Q: What does r²SCAN give for Pd$_{4}$MgSc$_{3}$ in I4/mmm, No. 139?
A: The reflectance (450 nm) is 32 %, the reflectance (550 nm) is 37 %, the reflectance (633 nm) is 60 % and the reflectance (650 nm) is 66 %.

Q: What does r²SCAN give for Sn$_{4}$PtCo in R$\bar{3}$m, No. 166?
A: The reflectance (450 nm) is 53 %, the reflectance (550 nm) is 53 %, the reflectance (633 nm) is 59 % and the reflectance (650 nm) is 57 %.

Task: estimate the r²SCAN result for Ir$_{4}$VMg$_{3}$ in P4/mmm, No. 123.
Answer: reflectance (450 nm) 61 %, reflectance (550 nm) 59 %, reflectance (633 nm) 55 % and reflectance (650 nm) 54 %

Task: estimate the r²SCAN result for Pd$_{5}$Sr$_{2}$P$_{2}$ in P4/mmm, No. 123.
Answer: reflectance (450 nm) 51 %, reflectance (550 nm) 53 %, reflectance (633 nm) 56 % and reflectance (650 nm) 56 %

Task: estimate the r²SCAN result for Sc2MgAu3 in P-3m1.
Answer: reflectance (450 nm) 38 %, reflectance (550 nm) 42 %, reflectance (633 nm) 60 % and reflectance (650 nm) 63 %

Q: What does r²SCAN+U give for YCu3V4O12 in C2/m?
A: The reflectance (450 nm) is 22 %, the reflectance (550 nm) is 22 %, the reflectance (633 nm) is 21 % and the reflectance (650 nm) is 22 %.

Q: What does r²SCAN give for NbNiB2 in Pnma?
A: The reflectance (450 nm) is 45 %, the reflectance (550 nm) is 53 %, the reflectance (633 nm) is 55 % and the reflectance (650 nm) is 56 %.

Task: estimate the r²SCAN result for Al$_{2}$AuCu$_{5}$ in Pbam, No. 55.
Answer: reflectance (450 nm) 51 %, reflectance (550 nm) 48 %, reflectance (633 nm) 71 % and reflectance (650 nm) 77 %

Task: estimate the r²SCAN result for Zr$_{2}$S$_{3}$ in C2/m, No. 12.
Answer: reflectance (450 nm) 18 %, reflectance (550 nm) 24 %, reflectance (633 nm) 44 % and reflectance (650 nm) 47 %

Q: What does r²SCAN give for La4AuGa12 in Im-3m?
A: The reflectance (450 nm) is 64 %, the reflectance (550 nm) is 70 %, the reflectance (633 nm) is 69 % and the reflectance (650 nm) is 69 %.

Task: estimate the r²SCAN result for BaPd3Cu2 in P6/mmm.
Answer: reflectance (450 nm) 58 %, reflectance (550 nm) 55 %, reflectance (633 nm) 55 % and reflectance (650 nm) 55 %

Q: What does r²SCAN give for Ga$_{2}$La$_{5}$Ge$_{5}$ in C2/m, No. 12?
A: The reflectance (450 nm) is 47 %, the reflectance (550 nm) is 51 %, the reflectance (633 nm) is 52 % and the reflectance (650 nm) is 52 %.